* β-gallium sesquioxide (C2/m, No. 12), N–vacancy defect pair (N$_{O}$–v$_{Ga}$), Ga site with 4 O neighbours at a mean 1.84 Å and O site with 3 Ga neighbours at a mean 1.87 Å, magnetic moment 0 μ_B at q = -2 and 1 μ_B at q = -3: HISS (remark: one charge is never the lowest (negative U); a lower electronic state was found; the pair isn't bound at some charges; such values missed their lab check) vertical optical ionization energy, electron to the conduction band, initial charge state -3 4.44 eV
* rutile titanium(IV) oxide (P4$_{2}$/mnm, No. 136), Fe incorporated on the Ti sublattice (Fe$_{Ti}$), total spin moment of 3 μB in the +1 charge state and 4 μB in the 0 charge state: r2SCAN meta-GGA (remark: one charge is never the lowest (negative U); the spin is unsure; depends on the cell's size; the host also self-traps holes; such energies were too low in their lab check) optical ionization energy (vertical) for hole detrapping from charge +1 1.33 eV